Calculated properties

[MACE-MPA-0 (machine-learned potential)] Ir1 La1 Mg1 Si2 (100) surface (space group I-4m2), film 6.2 angstroms in thickness: surface energy σ = 1.29 J/m2
[r2SCAN+rVV10] Co1 P1 Te1 (space group Pmn2₁), neutral Te-on-P antisite defect (Te_P), 24-atom host supercell, chemical potentials taken from the elemental phases (remark: doubtful: it includes the strain energy of another functional's geometry): ΔEf = 1.04 eV